NaAsSe2 in Pbca, #61 / LAK / E_f: -0.64 eV/atom